First-principles data

surface reaction CCHCHCHC_ads → CHCHC_ads + CHC_ads over Ir(100)
functional: RPBE//rev-vdW-DF2
activation barrier from the adsorbed reactant: 1.20 eV

AlCl* dissociation to Al* and Cl* on Al-terminated NiAl(100)
functional: r²SCAN+rVV10//rev-vdW-DF2
remark: the same calculation in rev-vdW-DF2 missed its lab check
activation barrier from the adsorbed reactant: 0.57 eV
energy of the transition state relative to the gas-phase reactant: -2.50 eV

the reaction W(CH3)6* → W(CH3)5* + CH3* on Si-terminated tetragonal WSi2(112) precovered with 14.5 Si per nm², 1.24 nm² cell
functional: rev-vdW-DF2
remark: this method missed its lab check on clean surfaces' barriers; an adsorbed state may be short-lived; the search may have missed a lower arrangement of the layer
activation barrier from the adsorbed reactant: 0.71 eV

dissociation of adsorbed SiH2CH3 into adsorbed SiHCH3 and adsorbed H on the Si-terminated (021) surface of ZrSi2 (c < a < b setting)
functional: RPBE//rev-vdW-DF2
activation barrier from the adsorbed reactant: 0.52 eV

MoSi2(110) surface step SiH3Br(a) → SiH3(a) + Br(a) (tetragonal phase, Mo/Si-terminated)
functional: optB88-vdW//rev-vdW-DF2
remark: the same calculation in rev-vdW-DF2 missed its lab check; it probably has a faster way to split
activation barrier from the adsorbed reactant: 0.08 eV
energy of the transition state relative to the gas-phase reactant: -1.62 eV

loss of one I atom from adsorbed WI2 to the W(110) surface, leaving WI* and I*
functional: r²SCAN+rVV10//rev-vdW-DF2
remark: the same calculation in rev-vdW-DF2 missed its lab check; a bond is so stretched that an adsorbate may be little more than its pieces; the barrier may be too low, as DFT didn't follow the whole path; the top lies below the separated reactants or products
activation barrier from the adsorbed reactant: 0.19 eV

SiH3CH3* → SiH2CH3* + H* on Cl-precovered, Si-terminated NiSi2(111) (9.5 Cl/nm²), supercell area of 1.15 nm²
functional: optB88-vdW//rev-vdW-DF2
remark: the same calculation in rev-vdW-DF2 missed its lab check on clean surfaces' barriers; the surface itself rearranges; the layer rearranges into a higher form than its reference, and a lower one may exist
activation barrier from the adsorbed reactant: 1.77 eV
reverse activation barrier from the separately adsorbed products: 1.11 eV
energy of the transition state relative to the gas-phase reactant: 1.44 eV

step HCOOH* → HCO* + OH* on the (321) surface of molybdenum precovered with 1.2 PhEt per nm², 1.67 nm² cell, PhEt: ethylbenzene
functional: optB88-vdW//rev-vdW-DF2
remark: the same calculation in rev-vdW-DF2 missed its lab check on clean surfaces' barriers
activation barrier from the adsorbed reactant: 0.20 eV
reverse activation barrier from the separately adsorbed products: 1.96 eV

Al(C2H5)2Cl* dissociating to Al(C2H5)2* + Cl* on Al/Cu-terminated θ-CuAl2(101)
functional: rev-vdW-DF2
remark: this method missed its lab check; the top lies below the separated reactants or products
activation barrier from the adsorbed reactant: 0.12 eV
energy of the transition state relative to the gas-phase reactant: -1.33 eV

reaction Rh(cod)(Cp)* → Rh(cod)* + (Cp)* on Rh(100), cod: 1,5-cyclooctadiene
functional: rev-vdW-DF2
remark: this method missed its lab check; the path may rise further; only an estimate, as no saddle converged
activation barrier from the adsorbed reactant: 0.70 eV
energy of the transition state relative to the gas-phase reactant: -1.28 eV

the reaction Ru(Me-amd)2(CO)2* → Ru(Me-amd)(CO)2* + Me-amd* on Ru(10-15) precovered with 23.6 B per nm², 1.69 nm² cell, Me-amd: N,N'-dimethylacetamidinate
functional: rev-vdW-DF2
remark: this method missed its lab check on clean surfaces' barriers; the search may have missed a lower arrangement of the layer; the barrier may be too low, as DFT didn't follow the whole path
activation barrier from the adsorbed reactant: 1.35 eV
reverse activation barrier from the separately adsorbed products: 5.67 eV
energy of the transition state relative to the gas-phase reactant: -2.17 eV

decomposition of surface-bound SiH2Cl2 to surface-bound SiH2Cl and Cl on Si-terminated TaSi2(10-12) bearing an Cl precoverage of 9.2 per nm², supercell area of 1.53 nm²
functional: r²SCAN+rVV10//rev-vdW-DF2
remark: the same calculation in rev-vdW-DF2 missed its lab check on clean surfaces' barriers; the surface itself rearranges; the layer rearranges into a lower form than its reference; it may split as it lands; the layer has a lower arrangement that the search missed; counts from the reactant's rearranged layer; the top may be too high, as its layer is in a higher form than the reactant's; may include a further rebuilding of the surface; the layer is metastable; only an estimate, as no saddle converged
activation barrier from the adsorbed reactant: 2.97 eV